PBE+D3(BJ) run on MoReSe4 [P-6m2, No. 187] finished: heat of formation = -0.38 eV per atom
MACE-MPA-0 (machine-learned potential) run on GaLu3O6 [Cm] finished: heat of formation = -3.26 eV per atom
PBE run on CdHgZn2Te4 [Cm, No. 8] finished: heat of formation = -0.37 eV per atom
PBEsol run on zinc selenogallate [Ama2, No. 40] finished: heat of formation = -0.60 eV per atom
PET-OMat-S (machine-learned potential) run on Ba2GeVS6 [P-3m1, No. 164] finished: heat of formation = -1.11 eV per atom
LDA run on Sn2Re2S7Se [Pm, No. 6] (remark: doubtful: it includes the strain energy of another functional's geometry) finished: heat of formation = -0.32 eV per atom
SevenNet-l3i5 (machine-learned potential) run on CrMoN2 [P-3m1, No. 164] finished: heat of formation = -0.44 eV per atom
PET-OMAD-S (machine-learned potential) run on Ir2GaBi [P-6m2] finished: heat of formation = 0.04 eV per atom